non-crystalline Si₀.₅₆Ba₀.₃₂B₀.₁₂Ox
functional: r²SCAN+rVV10
remark: a learned potential made the glass
average distance between bonded atoms: 2.176 Å
ΔE_f: -3.07 eV/atom

non-crystalline Se₀.₆₇Sb₀.₁₈Ge₀.₁₅
functional: r²SCAN+rVV10
remark: a learned potential made the glass
volumetric mass density: 4.629 g/cm^3
Young's modulus: 16.2 GPa
mean number of nearest neighbours: 2.54
average distance between bonded atoms: 2.492 Å
ΔE_f: -0.170 eV/atom